Computed values

| crystal | case | method | result |
|---|---|---|---|
| single NH3 molecule on suspended graphene with one H-terminated nanopore (ten atoms of two adjacent rings missing, one H on each of 8 rim atoms) | physically adsorbed | r2SCAN+rVV10 | shortest distance from the molecule's H to the sheet's H 2.58 Å; longest N-H bond length in the molecule 1.017 Å; maximum atomic displacement in the sheet 0.07 Å; net spin moment 0.00 μ_B |
| one H2O molecule on free-standing monolayer h-BN with a triangular nine-atom hole (six B and three N) whose 9 rim atoms each carry one H | in its physisorption well on the way out | r2SCAN+rVV10 | shortest distance from the molecule's H to the sheet's H 2.04 Å; distance between the closest pair of molecule H and sheet B atoms 2.66 Å; longest O-H bond length in the molecule 0.972 Å; maximum atomic displacement in the sheet 0.17 Å; net spin moment 0.00 μ_B |